DFT results

Q: What does AMSET without the carriers' screening of phonons (r²SCAN's bands fitted to HSE06's, with spin-orbit coupling) give for β-Ga2Se3 [Cc]?
A: The doping-optimised p-type AMSET power factor along the most favourable axis at 900 K is 8.5 μW/(cm K²), the hole conductivity σp from AMSET (10¹⁹ holes/cm³, 900 K) is 5 S/cm and the AMSET carrier mobility at a p-type doping level of 10¹⁹ cm⁻³ and T = 900 K is 3 cm² V⁻¹ s⁻¹.